Calculated properties

Within r2SCAN on r2SCAN+rVV10 geometries, a Cl atom (in Cl3Zr; bonded to Zr; accepting an H bond from O; one of 3 alike) of the adsorbed product of the step O-SiMe3* + ZrCl4 → O-ZrCl3* + SiMe3Cl (earlier: SiMe3(NMe2) binds at O-H and loses NMe2 as HNMe2) on α-cristobalite SiO2(101) with 4.9 single silanols per nm² (coverage 0.61 per nm²) (remark: the product may have lower forms) is found to have a ground-state Bader charge of Cl of -0.64 e, a QTAIM charge of Cl in the presence of the core hole, including the hole's charge of 0.08 e, a Bader electrons gained by the adsorbate upon core-hole creation (overestimates the charge transfer) of 0.16 and a difference between the highest and lowest initial-state Cl 2p3/2 shifts of like atoms of 0.34 eV.
A Cl atom (in Cl2HSi; bonded to Si) of reacted SiHCl3 (split into Cl2HSi (on O and Zn) and Cl (on Ga)) on bare non-crystalline InGaZnO4 (0.86 nm⁻² coverage) was studied in r2SCAN on r2SCAN+rVV10 geometries (remark: one small patch, and a learned potential made the glass; other products may be lower), where its ground-state Bader charge of Cl equals -0.73 e, its QTAIM charge of Cl in the presence of the core hole, including the hole's charge equals 0.04 e and its Bader electrons gained by the adsorbate upon core-hole creation (overestimates the charge transfer) equals 0.14.
Within r2SCAN on r2SCAN+rVV10 geometries, a Cl atom (bonded to Mo) of intact adsorbed MoOCl4 on pristine Ir(111) (0.98 nm⁻² coverage) (remark: partly dissociated, with a bond stretched by over 18%; at best metastable, as a reacted form is lower) is found to have a ground-state Bader charge of Cl of -0.47 e.
A substitutional Cl atom in Cu (copper) [Fm-3m] (108 atoms in the defect-free supercell) was studied in DFT (r2SCAN), where its q_Bader(Cl) equals -0.61 e, its closest Cl-Cu contact equals 2.59 angstrom, its nearest-neighbour coordination of chlorine equals 12, its defect relaxation volume equals 8.8 Å³, its lowest eigenvalue of the elastic dipole tensor equals 8.9 eV and its second-highest elastic dipole eigenvalue equals 9.0 eV.
Within r2SCAN on r2SCAN+rVV10 geometries, a Cl atom (bonded to Hf of the surface; accepting an H bond from O) of reacted SiMe3Cl (split into C3H9Si (on O) and Cl (on Hf)) on hydroxylated m-HfO2(-111) with terminal and bridging OH coverages of 2.3 and 2.3 nm⁻² (0.76 nm⁻² coverage) (remark: other products may be lower) is found to have a ground-state Bader charge of Cl of -0.73 e, a QTAIM charge of Cl in the presence of the core hole, including the hole's charge of 0.03 e and a Bader electrons gained by the adsorbate upon core-hole creation (overestimates the charge transfer) of 0.21.
Within r2SCAN on r2SCAN+rVV10 geometries, a Cl atom (bonded to Al) of intact adsorbed AlCl3 on pristine Mo(110) (0.89 nm⁻² coverage) (remark: at best metastable, as a reacted form is lower; a charge-transfer final state, so the main line may lie higher) is found to have a QTAIM charge of Cl in the presence of the core hole, including the hole's charge of -0.05 e and a Bader electrons gained by the adsorbate upon core-hole creation (overestimates the charge transfer) of 0.76.
A Cl atom (bonded to Al, and to Si of the surface; one of 2 alike) of intact adsorbed AlCl3 on CoSi2(111) without adsorbates, its outer trilayer consisting of one Co plane between two Si planes (0.91 nm⁻² coverage) was studied in r2SCAN on r2SCAN+rVV10 geometries, where its ground-state Bader charge of Cl equals -0.77 e, its QTAIM charge of Cl in the presence of the core hole, including the hole's charge equals -0.10 e and its Bader electrons gained by the adsorbate upon core-hole creation (overestimates the charge transfer) equals 0.45.
Within r2SCAN on r2SCAN+rVV10 geometries, a Cl atom (bonded to Hf; accepting an H bond from N; one of 3 alike) of intact adsorbed HfCl4 on β-Si3N4(0001) with 6.0 NH2 and 6.0 NH per nm² (coverage 0.67 per nm²) is found to have a ground-state Bader charge of Cl of -0.64 e, a QTAIM charge of Cl in the presence of the core hole, including the hole's charge of 0.07 e, a Bader electrons gained by the adsorbate upon core-hole creation (overestimates the charge transfer) of 0.11 and a difference between the highest and lowest initial-state Cl 2p3/2 shifts of like atoms of 0.13 eV.
A Cl atom (in AlCl2; bonded to Al) of the adsorbed product of the step O-H* + AlCl3 → O-AlCl2* + HCl on hydroxylated wurtzite ZnO(0001) with a bridging OH density of 5.6 × 10¹⁴ cm⁻² (0.92 nm⁻² coverage) was studied in r2SCAN on r2SCAN+rVV10 geometries (remark: the slab has an unscreened polarization field; the product may have lower forms), where its ground-state Bader charge of Cl equals -0.83 e, its QTAIM charge of Cl in the presence of the core hole, including the hole's charge equals 0.02 e and its Bader electrons gained by the adsorbate upon core-hole creation (overestimates the charge transfer) equals 0.16.
Cl migration by the interstitial mechanism in W [Im-3m] (at the highest saddle for diffusion in three dimensions, Cl next to 5 W) was studied in DFT (r2SCAN), where its q_Bader(Cl) equals -1.05 e and its Cl Bader volume equals 12.4 Å³.
A Cl atom (in Cl2HSi; bonded to Si, and to Ti of the surface; one of 2 alike) of reacted SiHCl3 (split into Cl2HSi (on Ti) and Cl (on Ti)) on clean TiN(100) surface (0.86 nm⁻² coverage) was studied in r2SCAN on r2SCAN+rVV10 geometries (remark: other products may be lower), where its ground-state Bader charge of Cl equals -0.76 e, its QTAIM charge of Cl in the presence of the core hole, including the hole's charge equals -0.07 e, its Bader electrons gained by the adsorbate upon core-hole creation (overestimates the charge transfer) equals 0.46 and its difference between the highest and lowest initial-state Cl 2p3/2 shifts of like atoms equals 0.08 eV.
Within r2SCAN on r2SCAN+rVV10 geometries, a Cl atom (bonded to Mo, and to Al of the surface) of intact adsorbed MoO2Cl2 on clean AlN(10-10) surface (1.08 nm⁻² coverage) (remark: partly dissociated, with a bond stretched by over 18%; at best metastable, as a reacted form is lower) is found to have a ground-state Bader charge of Cl of -0.77 e, a QTAIM charge of Cl in the presence of the core hole, including the hole's charge of -0.02 e and a Bader electrons gained by the adsorbate upon core-hole creation (overestimates the charge transfer) of 0.17.
A Cl atom (bonded to Al of the surface) of reacted GeCl4 (split into Cl3Ge (on Al and O) and Cl (on Al)) on clean α-Al2O3(0001) surface (0.73 nm⁻² coverage) was studied in r2SCAN on r2SCAN+rVV10 geometries (remark: other products may be lower), where its ground-state Bader charge of Cl equals -0.84 e, its QTAIM charge of Cl in the presence of the core hole, including the hole's charge equals 0.02 e and its Bader electrons gained by the adsorbate upon core-hole creation (overestimates the charge transfer) equals 0.14.